1. tetragonal (P42/nmc) Hf0.5Zr0.5O2 with Y on 12.5% of the cation sites and compensating vacancies on 3.12% of the O sites, clamped to the polar phase's (001) plane at +2% biaxial strain, in its own lowest orientation, one quasi-random Hf14Zr14Y4O62 cell: DFT (r2SCAN) (remark: not checked against measurements; the tetragonal cell is distorted, and is tetragonal only on average) shortest pseudocubic lattice parameter 5.090 Å, pseudocubic lattice parameter b_pc, with a_pc ≤ b_pc ≤ c_pc 5.192 Å, largest pseudocubic lattice parameter 5.378 Å
2. HfO2:Nb,N (antipolar Pbca, Nb = 6.25% of cations, N = 3.12% of anions), fully relaxed, single Hf30Nb2O62N2 SQS: r2SCAN+rVV10 (remark: not checked against measurements) shortest pseudocubic lattice parameter 4.984 Å, pseudocubic lattice parameter b_pc, with a_pc ≤ b_pc ≤ c_pc 5.044 Å, largest pseudocubic lattice parameter 5.217 Å
3. monoclinic (P21/c) ZrO2 with Mn on 3.12% of the cation sites and compensating vacancies on 1.56% of the O sites, stress-free, one quasi-random Zr31MnO63 cell: hybrid DFT (HSE06) (remark: not checked against measurements) shortest pseudocubic lattice parameter 5.155 Å, pseudocubic lattice parameter b_pc, with a_pc ≤ b_pc ≤ c_pc 5.189 Å, largest pseudocubic lattice parameter 5.325 Å
4. O-deficient antipolar orthorhombic (Pbca) HfO2 with 3.12% of the O sites vacant, uncompensated, clamping: polar-phase (111) plane at -2% biaxial strain, orientation: lowest in energy for this phase, cell: Hf32O62: DFT (r2SCAN) (remark: not checked against measurements) shortest pseudocubic lattice parameter 4.971 Å, pseudocubic lattice parameter b_pc, with a_pc ≤ b_pc ≤ c_pc 5.006 Å, largest pseudocubic lattice parameter 5.194 Å
5. ZrO2 with the monoclinic P21/c structure and 6.25% cationic substitution by Ge, fully relaxed, single Zr30Ge2O64 SQS: DFT (r2SCAN) (remark: not checked against measurements) shortest pseudocubic lattice parameter 5.140 Å, pseudocubic lattice parameter b_pc, with a_pc ≤ b_pc ≤ c_pc 5.161 Å, largest pseudocubic lattice parameter 5.368 Å
6. antipolar orthorhombic (Pbca) HfO2 with La on 12.5% of the cation sites and F on 6.25% of the anion sites, stress-free, one quasi-random Hf28La4O60F4 cell: r2SCAN+rVV10 (remark: not checked against measurements) shortest pseudocubic lattice parameter 5.091 Å, pseudocubic lattice parameter b_pc, with a_pc ≤ b_pc ≤ c_pc 5.152 Å, largest pseudocubic lattice parameter 5.284 Å
7. antipolar orthorhombic (Pbca) Hf0.5Zr0.5O2 with Sn on 6.25% of the cation sites and uncompensated vacancies on 3.12% of the O sites, stress-free, one quasi-random Hf15Zr15Sn2O62 cell: DFT-LDA (remark: not checked against measurements) shortest pseudocubic lattice parameter 4.948 Å, pseudocubic lattice parameter b_pc, with a_pc ≤ b_pc ≤ c_pc 5.041 Å, largest pseudocubic lattice parameter 5.201 Å
8. calcium-doped Hf0.5Zr0.5O2, monoclinic P21/c polymorph, 6.25% cation-site substitution, 3.12% of O sites vacant as compensation, epitaxially strained to the (001) plane of the polar phase at +2% biaxial strain, in its own lowest-energy orientation, single Hf15Zr15Ca2O62 SQS: r2SCAN+rVV10 (remark: not checked against measurements) shortest pseudocubic lattice parameter 5.146 Å, pseudocubic lattice parameter b_pc, with a_pc ≤ b_pc ≤ c_pc 5.153 Å, largest pseudocubic lattice parameter 5.362 Å
9. antipolar orthorhombic (Pbca) Hf0.5Zr0.5O2 with Ce on 6.25% of the cation sites, clamped to the polar phase's (001) plane at -2% biaxial strain, in its own lowest orientation, one quasi-random Hf15Zr15Ce2O64 cell: r2SCAN+rVV10 (remark: not checked against measurements) shortest pseudocubic lattice parameter 4.965 Å, pseudocubic lattice parameter b_pc, with a_pc ≤ b_pc ≤ c_pc 5.165 Å, largest pseudocubic lattice parameter 5.266 Å
10. Ca-doped, O-deficient tetragonal HfO2 (P42/nmc) with Ca on 3.12% of cation sites and compensating vacancies on 1.56% of O sites, epitaxially strained to the (001) plane of the polar phase at -1% biaxial strain, in its own lowest-energy orientation, single Hf31CaO63 SQS: DFT-LDA (remark: not checked against measurements) shortest pseudocubic lattice parameter 4.931 Å, pseudocubic lattice parameter b_pc, with a_pc ≤ b_pc ≤ c_pc 5.030 Å, largest pseudocubic lattice parameter 5.133 Å
11. (In, Ta)-codoped t-ZrO2 (P42/nmc) with dopants on 3.12% and 3.12% of cation sites, respectively, fully relaxed, single Zr30InTaO64 SQS: hybrid DFT (HSE06) (remark: not checked against measurements) shortest pseudocubic lattice parameter 5.074 Å, pseudocubic lattice parameter b_pc, with a_pc ≤ b_pc ≤ c_pc 5.075 Å, largest pseudocubic lattice parameter 5.215 Å
12. ZrO2 (polar orthorhombic Pca2₁) doped with Al on 6.25% of the cation sublattice and charge-balanced by vacancies on 1.56% of O sites, epitaxially strained to the (001) plane of the polar phase at -2% biaxial strain, in its own lowest-energy orientation, single Zr30Al2O63 SQS: DFT (PBEsol) (remark: not checked against measurements) shortest pseudocubic lattice parameter 4.933 Å, pseudocubic lattice parameter b_pc, with a_pc ≤ b_pc ≤ c_pc 5.136 Å, largest pseudocubic lattice parameter 5.259 Å
13. silicon-doped Hf0.5Zr0.5O2 in the polar Pca2_1 phase, Si on 6.25% of cation sites, epitaxially strained to the (111) plane of the polar phase at 0% biaxial strain, in its own lowest-energy orientation, single Hf15Zr15Si2O64 SQS: r2SCAN+rVV10 (remark: not checked against measurements) shortest pseudocubic lattice parameter 5.029 Å, pseudocubic lattice parameter b_pc, with a_pc ≤ b_pc ≤ c_pc 5.039 Å, largest pseudocubic lattice parameter 5.276 Å
14. antipolar orthorhombic (Pbca) ZrO2 with Gd on 6.25% of the cation sites, Ce on 3.12% of the cation sites and compensating vacancies on 1.56% of the O sites, stress-free, one quasi-random Zr29Gd2CeO63 cell: r2SCAN+rVV10 (remark: not checked against measurements) shortest pseudocubic lattice parameter 5.075 Å, pseudocubic lattice parameter b_pc, with a_pc ≤ b_pc ≤ c_pc 5.137 Å, largest pseudocubic lattice parameter 5.282 Å
15. tetragonal (P42/nmc) ZrO2 with Ge on 12.5% of the cation sites, with the dopants filling adjacent cation planes in turn, normal to the polar phase's a axis, stress-free, Zr28Ge4O64 cell: DFT (PBEsol) (remark: not checked against measurements) shortest pseudocubic lattice parameter 5.068 Å, pseudocubic lattice parameter b_pc, with a_pc ≤ b_pc ≤ c_pc 5.070 Å, largest pseudocubic lattice parameter 5.156 Å
16. Sc-doped, O-deficient tetragonal HfO2 (P42/nmc) with Sc on 6.25% of cation sites and compensating vacancies on 1.56% of O sites, epitaxially strained to the (111) plane of the polar phase at -3% biaxial strain, in its own lowest-energy orientation, single Hf30Sc2O63 SQS: DFT (r2SCAN) (remark: not checked against measurements; the tetragonal cell is distorted, and is tetragonal only on average) shortest pseudocubic lattice parameter 5.114 Å, pseudocubic lattice parameter b_pc, with a_pc ≤ b_pc ≤ c_pc 5.117 Å, largest pseudocubic lattice parameter 5.261 Å